Computed values

At the rVV10 level, WZrMo2S8 in P-6m2 (remark: without LO-TO splitting) shows a highest phonon wavenumber at q = 0 (without LO–TO splitting) of 425 cm⁻¹.

At the SOGGA level, Mg$_{2}$CaBN$_{3}$ in P6$_{3}$/mmc, #194 shows a lowest zone-centre optic mode frequency (negative when imaginary) of 44.06 cm⁻¹.

At the BLYP level, PdAuNiSn$_{2}$ in P3m1, #156 (+1% biaxial strain in the (10-10) plane) shows a N(E) within ~0.2 eV of E$_{F}$ of 0.397 states/eV per atom.

At the r²SCAN level, Cd$_{3}$As$_{2}$O$_{8}$ in P$\bar{1}$, #2 (on the lattice of Cu3As2O8) (remark: without LO-TO splitting) shows a highest phonon wavenumber at q = 0 (without LO–TO splitting) of 987 cm⁻¹.

According to r²SCAN, Ni$_{2}$Zn$_{2}$Ge in P$\bar{3}$m1, #164 has an atomic volume of 13.4 Å^3/atom.

According to r²SCAN, LuAl$_{2}$GaN$_{4}$ in Pmm2, #25 (remark: without LO-TO splitting) has a highest phonon wavenumber at q = 0 (without LO–TO splitting) of 718 cm⁻¹.

According to r²SCAN, Si2CN4 in Aea2 (+0.5% biaxial strain in the (001) plane) has a static dielectric constant ε$_{0}$ of 6.3.

According to GGA-PBEsol, Y3AlN4 in R3m has a lowest zone-centre optic mode frequency (negative when imaginary) of 47.62 cm⁻¹.

According to GGA-PBEsol, La$_{2}$Co$_{3}$AgSi$_{4}$ in C222, #21 has a ν$_{VRH}$ of 0.277, a longitudinal wave speed c$_{L}$ in a polycrystal of 5.583 km/s, a S-wave velocity of the polycrystalline material of 3.099 km/s and a Debye temperature from elastic constants of 403.7 K.

At the PET-OMat-S (machine-learned potential) level, InGa$_{5}$PSb$_{5}$ in Pmm2, #25 shows a Debye temperature from elastic constants of 244.8 K.

At the PET-OMAD-S (machine-learned potential) level, NaNbS$_{3}$ in Amm2, #38 (remark: without LO-TO splitting) shows a highest phonon wavenumber at q = 0 (without LO–TO splitting) of 429 cm⁻¹.

According to vdW-DF, NbMn in Pm$\bar{3}$m, #221 has a ν$_{VRH}$ of 0.320, a longitudinal wave speed c$_{L}$ in a polycrystal of 6.188 km/s, a S-wave velocity of the polycrystalline material of 3.187 km/s and a Debye temperature from elastic constants of 432.0 K.

At the MACE-MPA-0 (machine-learned potential) level, Hf$_{2}$SnPbO$_{8}$ in C2, #5 (remark: doubtful) shows an atomic volume of 12.0 Å^3/atom.

According to r²SCAN, SnGeSi in P$\bar{3}$m1, #164 (+4.5% biaxial strain in the (0001) plane) has a N(E) within ~0.2 eV of E$_{F}$ of 0.056 states/eV per atom, an energy relative to the unstrained structure of 43.04 meV/atom and a half-trace of the in-plane stress tensor (compression negative) of 5.591 GPa.

According to HISS, Sn$_{4}$S$_{7}$O in P1, #1 has an atomic volume of 27.5 Å^3/atom.

According to HSE06+D3, BeZnI$_{3}$Br in P1, #1 has a maximum phonon frequency at Γ (simulation cell) of 475.6 cm⁻¹ and a ΔE$_{mix}$ vs. I222 BeZnI$_{4}$ and I222 BeZnBr$_{4}$ of 2.751 meV/atom.

According to AM05, Hf$_{2}$MoIn in Cmmm, #65 has a N(E) within ~0.4 eV of E$_{F}$ of 0.576 states/eV per atom.

At the HSE level, Zr$_{2}$AuGa in Pmmm, #47 shows a calculated band gap of 0.00 eV.

At the HSE level, InAl$_{4}$As$_{2}$P$_{3}$ in R3m, #160 shows a calculated minimum direct energy gap of 2.644 eV.

At the HSE level, MgCd$_{3}$O$_{4}$ in P$\bar{4}$3m, #215 (-1.5% uniaxial strain along [110]) shows an atomic volume of 15.0 Å^3/atom.

At the r²SCAN level, Mo$_{3}$WN$_{4}$ in P$\bar{6}$m2, #187 shows a calculated band gap of 0.00 eV.

At the HSE06+BSE level, ScGaAl$_{2}$N$_{4}$ in P$\bar{4}$2m, #111 (-4.5% uniaxial strain along [001], other dimensions held) shows a BSE refractive index at 589 nm of 2.429.

According to r²SCAN, Ta8CuRuRh2 in I4/mmm, #139 has a N(E) within ~0.4 eV of E$_{F}$ of 0.835 states/eV per atom.

According to SevenNet-l3i5 (machine-learned potential), Nb$_{6}$Cr in C2/m, #12 (-1% uniaxial strain along [100]) has an atomic volume of 17.5 Å^3/atom.